1. Sn3Zn2HgP6 (space group P-4m2): PET-MAD-S 1.6 (machine-learned potential) formation energy -0.18 eV/atom
2. MnHgLiF6 (space group C2/c): PBE+U formation energy -2.54 eV/atom
3. NiFe2Mn (space group P4mm): PBE formation energy 0.06 eV/atom
4. La2MnFeO6 (space group Fm-3m): r2SCAN (remark: doubtful: it includes the strain energy of another functional's geometry) formation energy -2.89 eV/atom
5. Cu9EuMg2 (space group P6_3/mmc): LDA formation energy -0.15 eV/atom
6. PbTh (space group I4_1/amd): BLYP formation energy -0.22 eV/atom
7. Mn2ScLiO4 (space group P4/mmm): PBE (remark: not the ground state) formation energy -2.01 eV/atom
8. OsTcO6 (space group P4/mmm): LAK (remark: doubtful: it includes the strain energy of another functional's geometry) formation energy -1.32 eV/atom
9. TaSiCSn (space group Pmm2): rev-vdW-DF2 (remark: doubtful: it includes the strain energy of another functional's geometry) formation energy 0.63 eV/atom
10. AlCd3Pt3As (space group Pmm2): PBE (remark: doubtful: it includes the strain energy of another functional's geometry) formation energy -0.30 eV/atom
11. Cr3Hf3C4 (space group P3m1): r²SCAN+rVV10 (remark: doubtful: it includes the strain energy of another functional's geometry) formation energy -0.42 eV/atom
12. TiTaN2 (space group P-6m2): SCAN (remark: doubtful: it includes the strain energy of another functional's geometry) formation energy -1.56 eV/atom
13. NiAs-type SnCu (space group P63/mmc): PBE formation energy -0.02 eV/atom
14. Ni6CoFe (space group P4/mmm): PBE (remark: doubtful: it includes the strain energy of another functional's geometry) formation energy -0.01 eV/atom
15. Ga6SbPSe4 (space group C2/m): PBEsol formation energy -0.32 eV/atom
16. MoTiN (space group C2): SevenNet-l3i5 (machine-learned potential) formation energy -0.89 eV/atom
17. Al2GaInO6 (space group R3): PBEsol formation energy -2.44 eV/atom
18. Cu2NiCo (space group Cmmm): LDA (remark: doubtful: it includes the strain energy of another functional's geometry) formation energy 0.20 eV/atom
19. Si2TiO6 (space group P-3m1): SevenNet-0 (machine-learned potential) formation energy -2.07 eV/atom
20. Ni3B (space group Pnma): PBEsol formation energy -0.30 eV/atom [observed: formation enthalpy = -88.9 kJ/mol (orthorhombic, 298 K)]
21. InB2N3 (space group P3m1): PET-OMat-S (machine-learned potential) formation energy -0.10 eV/atom
22. MgSiNi3 (space group Pm-3m): revPBE formation energy 0.05 eV/atom
23. wurtzite InP (space group P6_3mc): LDA formation energy -0.21 eV/atom [observed: InP (F-43m): formation enthalpy = -88.7 kJ/mol (298 K)]
24. Hf2SeTe3 (space group P3m1): LAK (remark: doubtful: it includes the strain energy of another functional's geometry) formation energy -0.80 eV/atom
25. AlSc3Y2N6 (space group C2/m): r2SCAN formation energy -1.85 eV/atom
26. SnGe4 (space group R3m): PW91 (remark: doubtful: it includes the strain energy of another functional's geometry) formation energy 0.04 eV/atom
27. Pt6ZnMgO8 (space group Pm-3): PBE formation energy -0.62 eV/atom
28. TiHfPb2O6 (space group P4/mmm): LDA formation energy -2.77 eV/atom
29. TaTiAl2 (space group I4/mmm): PBE formation energy -0.33 eV/atom
30. SnHfBa3O7 (space group I4mm): PBEsol formation energy -2.88 eV/atom
31. AlB5P6 (space group P-6m2): PET-OMAD-S+D3(BJ) (machine-learned potential) formation energy 0.41 eV/atom
32. InSc2YN4 (space group P2/m): PBE formation energy -1.33 eV/atom